Simulation summary

Within WC, ordered Zn$_{0.25}$Cd$_{0.5}$Hg$_{0.25}$S (space group P$\bar{4}$2m) is found to have a theoretical minimum direct energy gap of 0.625 eV.

F2 O1 Se1 (space group P1) (at 3 GPa) was studied in r²SCAN+D3(BJ), where its theoretical minimum direct energy gap equals 4.761 eV.